| Compound | Space group | Case | Functional | Remark | Result |
|---|---|---|---|---|---|
| CuMoO4-III | P-1 | Se substituting for Cu, 1 in 4 | HISS | not the ground state | calculated electronic gap between occupied and empty levels 1.339 eV; M_tot per cell 1 μB; largest atomic spin magnetic moment 0.819 μB |
| LiMgH3 | R-3 | Co substituting for Li, 1 in 8 | PBEsol | - | M_tot per cell 2 μB; largest atomic spin magnetic moment 1.444 μB |
| (110)-oriented InSn₂Te₄ surface | No. 122 | 7.4 Å thin film | PET-OMat-S (machine-learned potential) | - | specific surface energy 0.19 J/m2 |
| SnSi5N8 | Pm | In substituting for Si (site 5 of 5), 1 in 10 | LMBJ | - | M_tot per cell 1 μB; largest atomic spin magnetic moment 0.568 μB |
| La₂Ni₄InGa₃ | No. 115 | neutral La interstitial (Laᵢ), 30-atom cell, chemical potentials of the pure elements | optPBE-vdW | doubtful: it includes the strain energy of another functional's geometry | defect formation enthalpy ΔH_f 3.25 eV |
| InAl4P4As | R3m | neutral As vacancy, 40-atom cell | PBEsol | doubtful: the moment doesn't fit the electron count, so bands are partly filled on this k-mesh | M_tot per cell 0.778 μB; largest atomic spin magnetic moment 0.066 μB |
| Pd₁₃Al₉ | No. 164 | substitutional Zn on the Al site (Zn(Al)) (site 1 of 3), 1 of 18 replaced | r2SCAN+rVV10 | doubtful: it includes the strain energy of another functional's geometry | substitution energy E_sub 0.66 eV |
| Ca₅Y₃S₈ | No. 166 | neutral Y vacancy (V(Y)), 32-atom cell, chemical potentials of the pure elements | LDA | doubtful: it includes the strain energy of another functional's geometry | defect formation enthalpy ΔH_f 2.69 eV |
| (112̄0)-oriented SrZrPI surface | No. 160 | 8.1 Å thin film | HSE06 | doubtful | calculated band-gap energy 0.30 eV |
| Cd₅ZnTe₆ | No. 146 | substitutional Se on the Te site (Se(Te)) (site 3 of 4), 1 of 12 replaced | B3LYP | - | calculated electronic gap between occupied and empty levels 1.841 eV |
| Y₂Ni₂Ga | No. 71 | - | vdW-DF-cx | doubtful: it includes the strain energy of another functional's geometry | enthalpy of formation -0.58 eV/atom |
| RuRhCo | P3m1 | Mn substituting for Rh, 1 in 9 | PET-OMat-S (machine-learned potential) | - | substitution energy E_sub -0.15 eV |
| (001)-oriented Ta₃Zn₂N surface | No. 213 | 3.5 Å thin film | GAM | doubtful: the k-mesh, or the interpolation on it, may be too coarse | electron work function 3.88 eV |
| HfTi2MoN4 | P-3m1 | (11-20) surface, 4.4 Å film | optB88-vdW | doubtful: it includes the strain energy of another functional's geometry | specific surface energy 2.74 J/m2 |
| IrCo4Ag3 | P3m1 | (11-20) surface, 4.0 Å film | BLYP | doubtful | spin polarization near the Fermi level -50.13 % |
| KNbO3 | Amm2 | Mo substituting for Nb, 1 in 6 | mBEEF | - | calculated largest energy gap near the Fermi level 1.706 eV; calculated electronic gap between occupied and empty levels 0.000 eV |